Simulation summary

the reaction Mo(C6H6)(CO)3* → Mo(C6H6)(CO)2* + CO* on Mo(110) precovered with 9.1 CO per nm² (1.75 nm² cell) was studied in r²SCAN+rVV10//rev-vdW-DF2 (remark: the same calculation in rev-vdW-DF2 missed its lab check on clean surfaces' barriers; the barrier may be too high, as the path starts above the reactants' lowest state; any barrier to entering the layer is left out), where its energy of the transition state relative to the gas-phase reactant equals -3.50 eV.